r2SCAN predicts that Rh and Si on each other's sites in La2Rh3Si5 (Ibam) (charge: 0) has a formation energy of a close antisite pair of 0.90 eV. r2SCAN gives one copper and one lutetium atom with their lattice sites swapped in orthorhombic LuCuO3 (Pnma) (charge: 0) (remark: ends as another defect, in which an exchanged atom lies far from the site that it was given) a formation energy of a close antisite pair of 2.79 eV. r2SCAN predicts that Sb and Ta on each other's sites in Ta3Sb (Pm-3n) (charge: 0) has a formation energy of a close antisite pair of 2.27 eV. r2SCAN+rVV10 gives one indium and one manganese atom with their lattice sites swapped in tetragonal AgMn2InTe4 (I-42m) (charge: 0) a formation energy of a close antisite pair of 0.26 eV. r2SCAN gives one niobium and one silicon atom with their lattice sites swapped in hexagonal niobium disilicide (charge: 0) a formation energy of a close antisite pair of 4.74 eV. r2SCAN gives one gallium and one indium atom with their lattice sites swapped in cubic InGa3N4 (P-43m) (charge: 0) a formation energy of a close antisite pair of -0.24 eV. r2SCAN gives one gallium and one indium atom with their lattice sites swapped in cubic InGa7As8 (F-43m) (charge: 0) a formation energy of a close antisite pair of -0.23 eV. r2SCAN gives one copper and one germanium atom with their lattice sites swapped in tetragonal LaCu4GeP2 (P4/nmm) (charge: 0) a formation energy of a close antisite pair of 1.53 eV.